DFT results

Gd3GaS6 (Cmc21) by r2SCAN → Ga–S nearest-neighbor distance 2.27 angstrom, Gd–S nearest-neighbor distance 2.70 angstrom
La3AuAl3 (C2/m) by r2SCAN → Al–Al nearest-neighbor distance 2.64 angstrom, Au–Al nearest-neighbor distance 2.69 angstrom, La–Al nearest-neighbor distance 3.24 angstrom
C₆H₂₄F₆N₂O₂Sn (C2/m) by r2SCAN+rVV10 → H–O nearest-neighbor distance 0.98 angstrom, N–H nearest-neighbor distance 1.05 angstrom, H–C nearest-neighbor distance 1.09 angstrom, H–F nearest-neighbor distance 1.72 angstrom, Sn–F nearest-neighbor distance 1.96 angstrom
Ca₃Y (P-6m2) by r2SCAN → Ca–Y nearest-neighbor distance 3.78 angstrom, Ca–Ca nearest-neighbor distance 3.80 angstrom
MgAg₂Zn₆ (Immm) by r2SCAN → Zn–Zn nearest-neighbor distance 2.54 angstrom, Ag–Zn nearest-neighbor distance 2.69 angstrom, Mg–Zn nearest-neighbor distance 2.83 angstrom
V₂CrGe (P4₂/mmc) by r2SCAN → V–V nearest-neighbor distance 2.32 angstrom, Cr–Cr nearest-neighbor distance 2.35 angstrom, V–Ge nearest-neighbor distance 2.62 angstrom
CuPtO₂ (Pmmm) by r2SCAN → Cu–O nearest-neighbor distance 1.96 angstrom, Pt–O nearest-neighbor distance 2.03 angstrom
C₃₀H₄₄N₂O₄ (P-1) by r2SCAN+rVV10 → C–H nearest-neighbor distance 1.08 angstrom, C–N nearest-neighbor distance 1.27 angstrom, C–O nearest-neighbor distance 1.35 angstrom, C–C nearest-neighbor distance 1.38 angstrom
MnRh₅Pd₂ (I4/mmm) by r2SCAN → Mn–Rh nearest-neighbor distance 2.66 angstrom, Rh–Rh nearest-neighbor distance 2.66 angstrom, Pd–Pd nearest-neighbor distance 2.70 angstrom
Ba₂PaScAs₄ (P2/m) by r2SCAN+rVV10 → Pa–As nearest-neighbor distance 2.83 angstrom, Sc–As nearest-neighbor distance 2.83 angstrom, Ba–As nearest-neighbor distance 3.29 angstrom
Zr₂Cu₂Sn (P4/mbm) by r2SCAN → Cu–Cu nearest-neighbor distance 2.40 angstrom, Cu–Sn nearest-neighbor distance 2.65 angstrom, Zr–Cu nearest-neighbor distance 2.81 angstrom
BaCm₂F₈ (C2/m) by r2SCAN → minimum Cm–F interatomic distance 2.33 angstrom, Ba–F nearest-neighbor distance 2.70 angstrom